Calculated properties

Task: estimate the MS-B86bl result for the neutral point defect Si_Ni in Nb₂Ni₃Si (R3̄m, rhombohedral) (supercell size: 24 atoms).
Answer: N(E) within ~0.4 eV of EF 1.025 states/eV per atom

Q: What does HSE06 give for Re substituting for Cu in Cu3Sn (P63/mmc) (1 in 18)?
A: The N(E) within ~0.4 eV of EF is 0.273 states/eV per atom.

Task: estimate the HSE03 result for the neutral point defect Pd_Sn in Pd₁₃Sn₂ (P1̄, triclinic) (supercell size: 30 atoms).
Answer: N(E) within ~0.4 eV of EF 0.954 states/eV per atom

Task: estimate the PBEsol result for the point defect Mn_Cr (8-fold site) in Cr₅Ge₃C (P6₃/mcm, hexagonal) (sublattice concentration 1/20).
Answer: N(E) within ~0.4 eV of EF 0.972 states/eV per atom, degree of spin polarisation around EF 1.16 %, net magnetic moment of the simulation cell (spin only) 13.89 μ_B and highest spin moment of any atom 1.719 μ_B

Q: What does HSE06 give for the point defect O_N (next to 3 Sc and 3 Ti) in Sc₃Ti₅N₈ (R3̄m, rhombohedral) (with 6.25% oxygen)?
A: The N(E) within ~0.4 eV of EF is 0.287 states/eV per atom.

Q: What does HSE06 give for CeNiAl₄ (Cmcm, orthorhombic) (remark: doubtful: the average over energy may be far from the value at the Fermi level itself, and can even change the other way)?
A: The N(E) within ~0.4 eV of EF is 0.504 states/eV per atom.

Task: estimate the rMS-RPBEl result for the point defect Ge_Al in BaZn₃Al₄ (P4/mmm, tetragonal) (sublattice concentration 1/16).
Answer: N(E) within ~0.4 eV of EF 0.337 states/eV per atom

Task: estimate the r2SCAN result for a neutral Au vacancy in LaAuN (P4/nmm) (24-atom cell).
Answer: N(E) within ~0.4 eV of EF 0.206 states/eV per atom

Task: estimate the SCAN+rVV10 result for BaLaMg₅Si₃ (Imm2, orthorhombic).
Answer: N(E) within ~0.4 eV of EF 0.350 states/eV per atom

Task: estimate the HSE06 result for Ge substituting for As in MgPd7As2Te2 (I4/mmm) (1 in 4).
Answer: N(E) within ~0.4 eV of EF 0.329 states/eV per atom

Task: estimate the PBEsol result for the point defect Zn_Mg in MgZr₂In (P4/mmm, tetragonal) (sublattice concentration 1/8).
Answer: N(E) within ~0.4 eV of EF 0.814 states/eV per atom

Q: What does mBEEF give for Fe₇Co₅Pd₂ (P4/mmm, tetragonal)?
A: The N(E) within ~0.4 eV of EF is 0.556 states/eV per atom, the degree of spin polarisation around EF is -54.69 % and the highest spin moment of any atom is 3.109 μ_B.

Q: What does PBEsol give for the neutral point defect V_Pd (site 5 of 5) in YTi₃Pd₁₂ (P4/mmm, tetragonal) (supercell size: 32 atoms)?
A: The N(E) within ~0.4 eV of EF is 0.270 states/eV per atom.

Q: What does PBEsol give for Hf₂FeIn (P4/mmm, tetragonal)?
A: The N(E) within ~0.4 eV of EF is 0.900 states/eV per atom.

Q: What does vdW-DF3-opt2 give for the point defect Nb_La in T′-lanthanum copper oxide (sublattice concentration 1/10)?
A: The N(E) within ~0.4 eV of EF is 0.093 states/eV per atom.

Q: What does r2SCAN-L give for the point defect Ni_Ti in NiAs-type titanium(II) selenide (sublattice concentration 1/18)?
A: The N(E) within ~0.4 eV of EF is 0.796 states/eV per atom.

Task: estimate the HSE06 result for SrAgO₂ (P4/mmm, tetragonal).
Answer: N(E) within ~0.4 eV of EF 0.129 states/eV per atom, Hill shear modulus 50.41 GPa, modulus of elasticity (Hill average) 129.8 GPa, νH 0.288, longitudinal sound velocity vl (polycrystalline) 5.160 km/s and aggregate shear-wave velocity VS 2.817 km/s

Q: What does LDA give for the point defect Pb_Ga in LaGa₃ (P6₃/mmc, hexagonal) (sublattice concentration 1/18)?
A: The N(E) within ~0.4 eV of EF is 0.328 states/eV per atom.

Task: estimate the HSEsol result for the neutral point defect Mo_Mn in V₂MoMn (P4/mmm, tetragonal) (supercell size: 32 atoms).
Answer: N(E) within ~0.4 eV of EF 0.472 states/eV per atom

Q: What does r2SCAN give for TaNb2Ge2 (P4/mbm)?
A: The N(E) within ~0.4 eV of EF is 0.501 states/eV per atom.

Q: What does vdW-DF-cx give for V4MoCr3 (Pmmm)?
A: The N(E) within ~0.4 eV of EF is 0.987 states/eV per atom.

Q: What does HSE06 give for a neutral Ge vacancy in PtNi3GeSi3 (R3) (32-atom cell)?
A: The N(E) within ~0.4 eV of EF is 0.232 states/eV per atom.

Q: What does r2SCAN+SOC give for the point defect Pb_Si in hexagonal pentaniobium trisilicide (sublattice concentration 1/12) (remark: doubtful: the average over energy may be far from the value at the Fermi level itself, and can even change the other way)?
A: The N(E) within ~0.4 eV of EF is 0.545 states/eV per atom.

Q: What does rev-vdW-DF2 give for Pt₂S₃Se (Pm, monoclinic)?
A: The N(E) within ~0.4 eV of EF is 0.189 states/eV per atom.

Q: What does HSE06 give for the point defect P_C in ScZrSnC (P6̄m2, hexagonal) (sublattice concentration 1/8)?
A: The N(E) within ~0.4 eV of EF is 0.280 states/eV per atom.

Q: What does PBEsol+SOC give for UFeGe (P2₁/m, monoclinic)?
A: The N(E) within ~0.4 eV of EF is 1.519 states/eV per atom, the highest spin moment of any atom is 1.163 μ_B and the maximum on-site orbital magnetic moment (absolute value) is 1.220 μ_B.

Q: What does vdW-DF3-opt1 give for the point defect Pb_Al in Hf₆InAl (P4/mmm, tetragonal) (sublattice concentration 1/4)?
A: The N(E) within ~0.4 eV of EF is 0.840 states/eV per atom.

Task: estimate the r2SCAN+SOC result for MgHfCuZn (F4̄3m, cubic).
Answer: N(E) within ~0.4 eV of EF 0.335 states/eV per atom

Q: What does r2SCAN+SOC give for the point defect Ga_Sn in Ag₆SnSb (P4/mmm, tetragonal) (sublattice concentration 1/4)?
A: The N(E) within ~0.4 eV of EF is 0.279 states/eV per atom.

Q: What does SCAN give for the neutral point defect V_Zr in ZrPd₂Si₂ (I4/mmm, tetragonal) (supercell size: 25 atoms)?
A: The N(E) within ~0.4 eV of EF is 0.534 states/eV per atom.

Q: What does r2SCAN give for a neutral Mo vacancy (site 1 of 3) in TiMo6CrN8 (P-1) (32-atom cell)?
A: The N(E) within ~0.4 eV of EF is 0.361 states/eV per atom, the degree of spin polarisation around EF is -13.32 %, the net magnetic moment of the simulation cell (spin only) is 4.308 μ_B and the highest spin moment of any atom is 2.231 μ_B.

Task: estimate the r2SCAN+SOC result for the neutral point defect Zr_Zn in Zr₄ZnO₂ (P2₁/m, monoclinic) (supercell size: 28 atoms).
Answer: N(E) within ~0.4 eV of EF 0.486 states/eV per atom